DFT results

According to DFT-PBE, Mg4Ca2As3N (Cm) has a density ρ of 3.221 g/cm^3, an average nearest-neighbor distance of 2.483 angstrom, a cell parameter a of 15.60 angstrom, a cell length b of 4.235 angstrom, a c-axis length of 7.167 angstrom and a β angle of the conventional unit cell of 115.0 °.
At the DFT-r2SCAN level, L12 FeNi3 (remark: doubtful: it includes the strain energy of another functional's geometry) shows an E_f of -0.1 eV/atom.
At the DFT-PBEsol level, the (010) surface of Pt2HfSe5Te (Cm) (slab thickness = 7.5 Å) shows an average nearest-neighbor distance of 2.470 angstrom, a film thickness measured between the outermost atomic centers of 7.356 angstrom and a shortest interatomic distance of 2.386 angstrom.
According to DFT-r2SCAN, a (001)-oriented film of Mo (approx. thickness 11 Å, W instead of the outermost Mo) has a workfunction of 4.1 eV.
According to DFT-PBE, CuAgCl2 (P3m1) has a cell parameter a of 3.946 angstrom, a c-axis length of 6.922 angstrom, a density ρ of 4.312 g/cm^3, an average nearest-neighbor distance of 2.398 angstrom and a shortest interatomic distance of 2.320 angstrom.
According to DFT-PBEsol, the (100) surface of MoWSi4 (C2/m) (slab thickness = 11.7 Å) has an electronic DOS in a window of about ±0.2 eV centered on the Fermi energy of 0.422 states/eV per atom.
At the MACE-MPA-0 (machine-learned potential) level, the (001) surface of Al4GeO8 (C2/m) (slab thickness = 7.6 Å) shows a surface energy γ of 1.1 J m⁻².
At the DFT-PBE level, NbTaLi2O6 (R3) shows a cell parameter a of 5.190 angstrom, a c-axis length of 13.96 angstrom, a density ρ of 5.868 g/cm^3, an average nearest-neighbor distance of 1.938 angstrom and an average distance d_avg from Li to the 6 nearest atoms of 2.180 angstrom.
According to MACE-MPA-0 (machine-learned potential), NiHfGeSi (Pmn2_1) has an E_f of -0.4 eV/atom.
According to DFT-PBE, the Ta_Sc× defect in TaScO4 (Pc) (24-atom simulation cell) has a calculated width of the largest electronic gap close to EF of 2.850 eV and a calculated gap between the highest occupied and lowest unoccupied levels of 0.000 eV.
According to DFT-PBEsol, Al5Cu3Ru2 (C2/m) has a shortest interatomic distance of 2.472 angstrom.
According to DFT-PBEsol, the (100) surface of Re2Ni4GaAl (C2/m) (10.6 Å film) has an electronic DOS in a window of about ±0.2 eV centered on the Fermi energy of 1.197 states/eV per atom.
At the PBE+D3(BJ) level, the (10-10) surface of wurtzite ZnS (P6_3mc) (slab thickness = 6.6 Å) (remark: doubtful: it includes the strain energy of another functional's geometry) shows a surface energy γ of 0.6 J m⁻².
At the SevenNet-l3i5 (machine-learned potential) level, VAl3O6 (R-3) shows a Hill shear modulus of 103.9 GPa, an E_VRH of 269.9 GPa, an elastic constant C11 of 383.3 GPa, an elastic constant C12 of 174.4 GPa, an elastic constant C13 of 132.3 GPa and an elastic constant C33 of 374.9 GPa.
At the DFT-PBE level, a (110)-oriented film of FeNi (~9 Å thick ({100} of the parent cubic lattice)) shows a workfunction of 4.6 eV.
According to DFT-r2SCAN, the (010) surface of Nb2TaN3 (Amm2) (slab thickness = 4.4 Å) has a workfunction of 4.0 eV.